crystal	system	method	H-N distance (forming bond) [Å]	H-N Mayer bond order (forming bond)
transition state of the gas-phase protolysis Hf(N(CH3)2)4 + H2O2 → Hf(N(CH3)2)3(OOH) + HN(CH3)2	singlet path	ωB97X-D3(BJ)	1.29	0.44